crystal; case; functional; remark; result
Ru(0001), with a quarter layer of O in hcp hollows (2×2); inhibitor layer of aniline (bound by aniline → C6H6N* + ½ H2), 1.76 nm² cell; rev-vdW-DF2//r2SCAN+rVV10; r2SCAN+rVV10 missed its lab check on layers' densities and losses; "differential reaction energy per molecule between coverages of 0 and 0.6 nm⁻² -0.96 eV; differential reaction energy per molecule between coverages of 0.6 and 1.1 nm⁻² -0.99 eV; differential reaction energy per molecule between coverages of 1.1 and 1.7 nm⁻² -0.97 eV; differential reaction energy per molecule between coverages of 1.7 and 2.3 nm⁻² -0.90 eV; differential reaction energy per molecule between coverages of 2.3 and 2.8 nm⁻² -1.00 eV; differential reaction energy per molecule between coverages of 2.8 and 3.4 nm⁻² -1.12 eV"
bare TiN(100) slab; inhibitor layer of ethanol (bound by EtOH → C2H5O* + ½ H2), 1.78 nm² of surface per supercell; r2SCAN+rVV10; this method missed its lab check on layers' densities and losses; "differential reaction energy per molecule between coverages of 4.5 and 5.6 nm⁻² -1.65 eV; differential reaction energy per molecule between coverages of 5.6 and 6.2 nm⁻² -0.93 eV; differential reaction energy per molecule between coverages of 6.2 and 6.7 nm⁻² -1.38 eV; differential reaction energy per molecule between coverages of 6.7 and 7.3 nm⁻² -0.34 eV"
amorphous Al₂O₃ with 7.2 OH/nm²; inhibitor layer of trimethoxy(phenyl)silane (bound by SiPh(OMe)3 + H* → SiC8H11O2* + CH4O), 1.11 nm² of surface per supercell; r2SCAN+rVV10; "this method missed its lab check on layers' densities and losses; one patch of a glass that a learned potential made; sensitive to the site; the full layer is bonded otherwise than a lone molecule; the slab has a lower form"; "differential reaction energy per molecule between coverages of 1.8 and 2.7 nm⁻² -0.41 eV; differential reaction energy per molecule between coverages of 2.7 and 3.6 nm⁻² 0.67 eV"
clean (111) facet of Cu; inhibitor layer of aniline (bound by aniline → C6H6N* + ½ H2), 1.48 nm² of surface per supercell; optB88-vdW//r2SCAN+rVV10; r2SCAN+rVV10 missed its lab check on layers' densities and losses; "differential reaction energy per molecule between coverages of 0 and 0.7 nm⁻² -0.18 eV; differential reaction energy per molecule between coverages of 0.7 and 1.3 nm⁻² -0.16 eV; differential reaction energy per molecule between coverages of 1.3 and 2 nm⁻² -0.29 eV; differential reaction energy per molecule between coverages of 2 and 2.7 nm⁻² -0.38 eV; differential reaction energy per molecule between coverages of 2.7 and 3.4 nm⁻² -0.35 eV; differential reaction energy per molecule between coverages of 3.4 and 4 nm⁻² -0.60 eV"
bare (111) surface of Cu₂O; ordered monolayer of the carboxylic acid C7H5F9O2 (R-COOH → RCOO* + H*, R = 1H,1H,2H,2H-perfluorohexyl, H* on a surface anion); optB88-vdW on rev-vdW-DF2 geometries; "not checked against measurements; a non-stoichiometric surface may be more stable; a small difference, which magnifies errors; at one density or more, protons moved, so the layer isn't quite the equation's product; at one density or more, includes a rearrangement of the surface"; "reaction energy per additional molecule as coverage goes from 1.61 to 2.15 nm⁻² (negative if favourable) -1.7 eV; reaction energy per additional molecule as coverage goes from 2.15 to 3.23 nm⁻² (negative if favourable) -2.3 eV"
α-cristobalite SiO₂(101) (4.9 single silanols/nm²); ordered monolayer of the silanetriol C2H8O3Si (O-H* + R-Si(OH)3 → O-Si(OH)2R* + H2O, R = ethyl); rev-vdW-DF2; "not checked against measurements; the silanes aren't cross-linked; a small difference, which magnifies errors"; reaction energy per additional molecule as coverage goes from 2.45 to 4.90 nm⁻² (negative if favourable) -0.7 eV
HfO₂(001) (monoclinic, clean surface); ordered monolayer of the thiol C11H24OS (R-SH → RS* + H*, R = 11-hydroxyundecyl, H* on a surface anion); r2SCAN+rVV10 on rev-vdW-DF2 geometries; "not checked against measurements; a small difference, which magnifies errors; at one density or more, includes a rearrangement of the surface"; reaction energy per additional molecule as coverage goes from 2.53 to 3.79 nm⁻² (negative if favourable) -2.9 eV
clean (110) facet of W; inhibitor layer of methoxytrimethylsilane (bound by SiMe3(OMe) → SiC4H11O* + ½ H2), 1.48 nm² of surface per supercell; RPBE//r2SCAN+rVV10; "r2SCAN+rVV10 missed its lab check on layers' densities and losses; a molecule has in effect broken"; "differential reaction energy per molecule between coverages of 1.3 and 2 nm⁻² 0.55 eV; differential reaction energy per molecule between coverages of 2 and 2.7 nm⁻² 1.49 eV; differential reaction energy per molecule between coverages of 2.7 and 3.4 nm⁻² 3.67 eV"
H/Si(111) (1 ML, on-top sites); ordered monolayer of the alkene C12H7F17 (Si-H* + R-CH=CH2 → Si-CH2CH2R*, R = 1H,1H,2H,2H-perfluorodecyl); rev-vdW-DF2; "not checked against measurements; a small difference, which magnifies errors"; "reaction energy per additional molecule as coverage goes from 2.23 to 2.61 nm⁻² (negative if favourable) -1.8 eV; reaction energy per additional molecule as coverage goes from 2.61 to 3.13 nm⁻² (negative if favourable) -2.2 eV"
clean (110) facet of Mo; inhibitor layer of pentanenitrile (bound by BuCN → C5H8N* + ½ H2), 1.54 nm² of surface per supercell; RPBE//r2SCAN+rVV10; r2SCAN+rVV10 missed its lab check on layers' densities and losses; "differential reaction energy per molecule between coverages of 0 and 0.7 nm⁻² -1.52 eV; differential reaction energy per molecule between coverages of 0.7 and 1.3 nm⁻² -1.50 eV; differential reaction energy per molecule between coverages of 1.3 and 2 nm⁻² -0.82 eV; differential reaction energy per molecule between coverages of 2 and 2.6 nm⁻² 0.29 eV; differential reaction energy per molecule between coverages of 2.6 and 3.3 nm⁻² 1.68 eV"
adsorbate-free anatase TiO₂(101); ordered monolayer of the thiol C11H22S (R-SH → RS* + H*, R = undec-10-enyl, H* on a surface anion); r2SCAN+rVV10 on rev-vdW-DF2 geometries; "not checked against measurements; a small difference, which magnifies errors; at one density or more, protons moved, so the layer isn't quite the equation's product"; "reaction energy per additional molecule as coverage goes from 2.58 to 3.45 nm⁻² (negative if favourable) -1.4 eV; reaction energy per additional molecule as coverage goes from 3.45 to 5.17 nm⁻² (negative if favourable) -1.7 eV"
amorphous WO₃ with 4.1 OH/nm² (model of the native oxide on W); inhibitor layer of pyridine (bound by pyridine + H* → C5H6N*), 1.46 nm² of surface per supercell; rev-vdW-DF2//r2SCAN+rVV10; "r2SCAN+rVV10 missed its lab check on layers' densities and losses; one patch of a glass that a learned potential made; this layer may not form"; differential reaction energy per molecule between coverages of 0 and 0.7 nm⁻² -1.32 eV
a-Si₃N₄ with 4.3 NH₂/nm² and 4.3 NH/nm²; inhibitor layer of benzenethiol (bound by PhSH + NH2* → C6H5S* + NH3), 1.16 nm² of surface per supercell; HSE06-D3(BJ)//r2SCAN+rVV10; "r2SCAN+rVV10 missed its lab check on layers' densities and losses; one patch of a glass that a learned potential made; the slab has a lower form; this layer may not form"; "differential reaction energy per molecule between coverages of 0 and 0.9 nm⁻² -0.69 eV; differential reaction energy per molecule between coverages of 0.9 and 1.7 nm⁻² -0.57 eV; differential reaction energy per molecule between coverages of 1.7 and 2.6 nm⁻² -0.50 eV; differential reaction energy per molecule between coverages of 2.6 and 3.4 nm⁻² -0.12 eV; differential reaction energy per molecule between coverages of 3.4 and 4.3 nm⁻² 0.77 eV"